Calculated properties

HSE06 predicts that a (10-11) slab of LaY4Al2 (R-3m, No. 166) (13.5-Å-thick slab) has a density of states within about 0.2 eV of the Fermi level of 0.964 states/eV per atom.